| Formula | Space group | System | Method | Result |
|---|---|---|---|---|
| Ta3Co4Ge2Si2 | Immm | - | MACE-MPA-0 (machine-learned potential) | lowest zone-center optical phonon frequency (negative if imaginary) 80.26 cm⁻¹ |
| HfSeHBr | R3m | - | rev-vdW-DF2 | lowest zone-center optical phonon frequency (negative if imaginary) 119.3 cm⁻¹ |
| KHBr2 | I4/mcm | - | optB88-vdW | lowest zone-center optical phonon frequency (negative if imaginary) 30.91 cm⁻¹ |
| InAlB2P4 | I-42m | - | GGA-PBEsol | lowest zone-center optical phonon frequency (negative if imaginary) 121.9 cm⁻¹ |
| Fe2CoPt3 | P2/m | - | PET-OMat-S (machine-learned potential) | lowest zone-center optical phonon frequency (negative if imaginary) 68.48 cm⁻¹ |
| 1T-platinum diselenide | - | under biaxial strain of +2.25% in the (0001) plane | rev-vdW-DF2 | lowest zone-center optical phonon frequency (negative if imaginary) 150.8 cm⁻¹ |
| BaCF | C2/m | - | PET-MAD-S 1.6 (machine-learned potential) | lowest zone-center optical phonon frequency (negative if imaginary) 61.11 cm⁻¹ |
| MgCo4Ga3 | P4/mmm | - | rVV10 | lowest zone-center optical phonon frequency (negative if imaginary) 124.3 cm⁻¹ |
| Au6CdSb | Pmm2 | - | r²SCAN | lowest zone-center optical phonon frequency (negative if imaginary) 31.84 cm⁻¹ |
| Ti4GaC2Se | P-6m2 | - | MACE-MPA-0 (machine-learned potential) | lowest zone-center optical phonon frequency (negative if imaginary) 96.75 cm⁻¹ |
| Fe2Pd8Ru | C2/m | - | MACE-MPA-0 (machine-learned potential) | lowest zone-center optical phonon frequency (negative if imaginary) 89.03 cm⁻¹ |
| BaIn3 | Pm-3m | - | WC | lowest zone-center optical phonon frequency (negative if imaginary) 30.31 cm⁻¹ |
| Sn4SSe2Te | P4/mmm | - | MACE-MPA-0 (machine-learned potential) | lowest zone-center optical phonon frequency (negative if imaginary) -94.72 cm⁻¹ |
| Ca3In2O6 | I4/mmm | - | GGA-PBEsol | lowest zone-center optical phonon frequency (negative if imaginary) -157.3 cm⁻¹; mean electronic dielectric constant ε_∞ 4.330; zero-frequency electronic refractive index (directional average) 2.081 |
| FeAu4Cu3 | Pmmm | - | GGA-PBEsol | lowest zone-center optical phonon frequency (negative if imaginary) -29.10 cm⁻¹ |
| AuHSe | P-1 | - | r2SCAN+D3(BJ) | lowest zone-center optical phonon frequency (negative if imaginary) 85.75 cm⁻¹ |
| KIn6 | Pm-3m | - | LDA | lowest zone-center optical phonon frequency (negative if imaginary) -42.13 cm⁻¹ |
| C20H20AsF6O4S12 | P-1 | at 3 GPa | rVV10 | lowest zone-center optical phonon frequency (negative if imaginary) 45.27 cm⁻¹ |
| Fe7Al | Fm-3m | - | SevenNet-0 (machine-learned potential) | lowest zone-center optical phonon frequency (negative if imaginary) 17.17 cm⁻¹ |
| C2H16Ga9N | P21 | - | PET-OMat-S+D3(BJ) (machine-learned potential) | lowest zone-center optical phonon frequency (negative if imaginary) 20.21 cm⁻¹ |
| CdCoOS | P4/nmm | - | CHGNet 0.3.0 (machine-learned potential) | lowest zone-center optical phonon frequency (negative if imaginary) 18.01 cm⁻¹ |
| HfZrPtTe6 | Cm | - | rVV10 | lowest zone-center optical phonon frequency (negative if imaginary) 46.42 cm⁻¹ |
| Na3LaAs2 | P-3m1 | - | GGA-PBEsol | lowest zone-center optical phonon frequency (negative if imaginary) 83.92 cm⁻¹; absorption edge at α = 10 μm⁻¹ 1.600 eV; reflectance (589 nm) 49.33 %; refractive index at a wavelength of 589 nm 3.715; extinction coefficient at 589 nm 2.664; refractive index at a wavelength of 193 nm 0.852 |
| AgAu2InSn2 | P-4m2 | - | WC | lowest zone-center optical phonon frequency (negative if imaginary) 36.85 cm⁻¹ |